formula & symmetry & system & method & result & lab value \\
\hline
elpasolite K2NaCoF6 & - & - & r²SCAN+rVV10 & crystal density 3.50 g/cm^3; crystal binding energy relative to isolated atoms 4.15 eV atom⁻¹ & - \\
Hf2Fe3Co & #166 & - & r2SCAN & crystal density 11.26 g/cm^3; energy above the convex hull of competing phases 23 meV atom⁻¹; crystal binding energy relative to isolated atoms 5.50 eV atom⁻¹; electronic DOS g(E_F) 0.53 per eV per atom & - \\
LiGa2Al & #123 & - & r2SCAN & crystal density 4.58 g/cm^3; energy above the convex hull of competing phases 73 meV atom⁻¹; crystal binding energy relative to isolated atoms 2.86 eV atom⁻¹; electronic DOS g(E_F) 0.28 per eV per atom & - \\
CuGeAsTe & #160 & - & r²SCAN+rVV10 & crystal density 5.81 g/cm^3; energy above the convex hull of competing phases 50 meV atom⁻¹; crystal binding energy relative to isolated atoms 3.48 eV atom⁻¹; electronic DOS g(E_F) 0.25 per eV per atom & - \\
half-Heusler ScPtBi & - & - & r2SCAN & crystal density 10.92 g/cm^3; energy above the convex hull of competing phases -166 meV atom⁻¹; crystal binding energy relative to isolated atoms 5.05 eV atom⁻¹; electronic DOS g(E_F) 0.01 per eV per atom & - \\
cubic ZrAl3 & - & - & r2SCAN & crystal density 4.19 g/cm^3; energy above the convex hull of competing phases 24 meV atom⁻¹; crystal binding energy relative to isolated atoms 4.62 eV atom⁻¹; electronic DOS g(E_F) 0.42 per eV per atom & ZrAl3 (I4/mmm): density 4.098 g/cm³ (X-ray density) \\
chalcopyrite-type BeSiP2 & - & - & r2SCAN & crystal density 2.46 g/cm^3; energy above the convex hull of competing phases -153 meV atom⁻¹; crystal binding energy relative to isolated atoms 4.26 eV atom⁻¹ & - \\
trigonal Ti2C & #166 & - & vdW-DF3-opt2 & crystal density 4.61 g/cm^3; energy above the convex hull of competing phases 19 meV atom⁻¹; electronic DOS g(E_F) 0.65 per eV per atom & - \\
AgHg2GaTe4 & #31 & - & r²SCAN+rVV10 & crystal density 6.98 g/cm^3; energy above the convex hull of competing phases 6 meV atom⁻¹; crystal binding energy relative to isolated atoms 2.44 eV atom⁻¹ & - \\
ScMg8N2 & #164 & - & r2SCAN & crystal density 2.19 g/cm^3; energy above the convex hull of competing phases 33 meV atom⁻¹; crystal binding energy relative to isolated atoms 3.05 eV atom⁻¹; electronic DOS g(E_F) 0.23 per eV per atom & - \\
As2Te3 & #62 & non-spin-polarized & r²SCAN+rVV10 & crystal density 5.46 g/cm^3; crystal binding energy relative to isolated atoms 2.68 eV atom⁻¹ & As2Te3 (C2/m): density 6 g/cm³ (300 K), cohesive energy 2.64 eV per atom (heats of formation) \\
Cs5KTi2O7 & #4 & - & r2SCAN & crystal density 4.33 g/cm^3; energy above the convex hull of competing phases 2 meV atom⁻¹; crystal binding energy relative to isolated atoms 4.63 eV atom⁻¹ & - \\